We ran r2SCAN on Cu3O2(BO3) [P21/c] and found that its copper 3d occupation number per atom is 9.2, its occupied Cu 3d band centre relative to the VBM is -2.67 eV, its boron 2p occupation number per atom is 1.0, its occupied B 2p band centre relative to the VBM is -6.09 eV, its oxygen 2p occupation number per atom is 5.0 and its occupied O 2p band centre relative to the VBM is -4.35 eV.
We ran r2SCAN on L12 LuPt$_3$ [Pm$\bar{3}$m] and found that its Im ε$_{inter}$ at ħω = 0.5 eV is 12, its Im ε$_{inter}$ at ħω = 0.75 eV is 18, its Im ε$_{inter}$ at ħω = 1 eV is 21, its Im ε$_{inter}$ at ħω = 1.25 eV is 22, its Im ε$_{inter}$ at ħω = 1.5 eV is 15 and its Im ε$_{inter}$ at ħω = 2 eV is 17.
We ran r2SCAN on Ba2NpO2(PO4)2 [C2/m] and found that its net magnetic moment μ is 0.07 μB per atom.
When La$_4$CuAg [P4/mmm] is calculated with r2SCAN, the absorption cross section per unit volume of a small sphere in water from 400 to 700 nm is 21 μm²/μm³ and the absorption cross section per unit volume of a small sphere in water from 700 to 1350 nm is 4.9 μm²/μm³.
We ran r2SCAN+rVV10 on Li$_2$SrPbCl$_6$ [R3] and found that its nearest-neighbour bond length d(Li–Cl) is 2.46 Å, its nearest-neighbour bond length d(Sr–Cl) is 2.89 Å and its nearest-neighbour bond length d(Pb–Cl) is 2.90 Å.
We ran r2SCAN on RuIrCu [P4/nmm] and found that its mean interband ε″ (800–2500 nm) is 75.
When Dy$_2$CoSi$_2$ [C2/m] is calculated with r2SCAN, the ΔE$_f$ is -0.78 eV per atom.
We ran r2SCAN+U on CsCuFeF$_6$ [P1] and found that its energy separation to the next valence band of the same spin is 0.02 eV.
When RaSr$_2$Te$_3$ [P$\bar{3}$m1] is calculated with r2SCAN+rVV10 shifted to the HSE06 gap, the theoretical absorption onset energy minus bandgap is 0.61 eV, the energy at which direct absorption first reaches 10 per micrometre is 3.17 eV, the direct contribution to the absorption coefficient at 589 nm is 0.00 per μm and the photovoltaic efficiency limit of a 0.5 μm film from direct optical transitions is 3.4 %.
When BiPaS3 [P21/m] is calculated with r2SCAN+rVV10, the E above hull is 44 meV atom⁻¹, the cohesive energy is 5.00 eV per atom, the mass per unit volume is 7.23 g/cm3 and the formation energy with SOC is -1.281 eV per atom.
When C$_4$H$_{10}$NO$_5$P [P$\bar{1}$] is calculated with r2SCAN+rVV10, the m$_e$* at 11° from [011] is 9.8 m_e, the electron effective mass along a direction 7° from [100] is 13 m_e and the m$_e$* at 11° from [01$\bar{1}$] is 33 m_e.
We ran r2SCAN on Ba$_3$Cu$_2$P$_4$ [C2/m] and found that its unscreened free-electron (Drude) plasma energy is 2.74 eV, its lowest principal unscreened plasma frequency is 1.11 eV, its energy of the lowest plasmon mode is 11.95 eV, its total solar absorptance of an opaque surface is 60 %, its daylight transmittance of a 10 nm film is 42 % and its width of the hyperbolic region is 0.00 eV.
When YMg$_5$Rh$_2$ [Immm] is calculated with r2SCAN, the elastic stiffness constant C$_{11}$ is 90.4 GPa, the elastic stiffness constant C$_{12}$ is 46.4 GPa, the elastic stiffness constant C$_{13}$ is 60.3 GPa, the elastic stiffness constant C$_{22}$ is 119 GPa, the elastic stiffness constant C$_{23}$ is 33.2 GPa and the elastic stiffness constant C$_{33}$ is 108 GPa.
We ran r2SCAN+rVV10 on CdFeCl14 [P1] and found that its mean atomic volume is 28.3 Å^3/atom.
When SrGaGe [P-6m2] is calculated with r2SCAN, the Im ε$_{inter}$ at ħω = 0.5 eV is 2.5, the Im ε$_{inter}$ at ħω = 0.75 eV is 10, the Im ε$_{inter}$ at ħω = 1 eV is 20, the Im ε$_{inter}$ at ħω = 1.25 eV is 8.0, the Im ε$_{inter}$ at ħω = 1.5 eV is 7.4 and the Im ε$_{inter}$ at ħω = 2 eV is 7.8.
When Pd$_2$AuAs [Cmcm] is calculated with r2SCAN, the average Pd Bader charge is -0.02 e, the average Au Bader charge is -0.17 e and the average As Bader charge is 0.20 e.
When CaCu6O8 [Fm-3m] is calculated with r2SCAN, the Im ε$_{inter}$ at ħω = 0.5 eV is 18, the Im ε$_{inter}$ at ħω = 0.75 eV is 14, the Im ε$_{inter}$ at ħω = 1 eV is 7.5, the Im ε$_{inter}$ at ħω = 1.25 eV is 6.5, the Im ε$_{inter}$ at ħω = 1.5 eV is 6.9 and the Im ε$_{inter}$ at ħω = 2 eV is 4.6.
When Fe$_4$Pd$_5$Pt [P4/mmm] is calculated with r2SCAN, the mean atomic volume is 14.0 Å^3/atom.
When TlAgCeBr$_6$ [P$\bar{3}$1c] is calculated with r2SCAN+rVV10, the energy spacing of the two uppermost valence bands is 0.09 eV.
We ran r2SCAN on B20 nickel monosilicide and found that its ⟨V$_{Bader}$⟩(Ni) is 11.0 Å³ and its ⟨V$_{Bader}$⟩(Si) is 11.2 Å³.
When Au$_3$Ga$_2$Al [Pmmn] is calculated with r2SCAN, the aluminum 3p occupation number per atom is 2.1 and the mean energy of the filled aluminum 3p states measured from the Fermi level is -4.75 eV.
We ran r2SCAN on Sc3TiAl8 [R3m] and found that its unscreened plasma frequency is 3.07 eV, its square root of the mean-square Fermi velocity is 3.90 ×10⁵ m/s, its figure of merit ρ$_{0λ}$ is 21.6 ×10⁻¹⁶ Ω m², its plasma frequency along the direction where it is lowest is 2.64 eV, its max. plasma freq. is 3.26 eV and its figure of merit ρλ along the optimal transport axis is 19.2 ×10⁻¹⁶ Ω m².
When NaLiAc$_2$Te$_4$ [P2/m] is calculated with r2SCAN+rVV10, the ⟨V$_{Bader}$⟩(Na) is 10.2 Å³, the ⟨V$_{Bader}$⟩(Li) is 4.8 Å³, the ⟨V$_{Bader}$⟩(Ac) is 27.2 Å³ and the ⟨V$_{Bader}$⟩(Te) is 52.6 Å³.
We ran r2SCAN on SrRh$_2$GaGe [P4/nmm] and found that its CIE L* is 79, its CIE 1976 a* coordinate is 2, its color parameter b* is 3 and its C*$_{ab}$ is 4.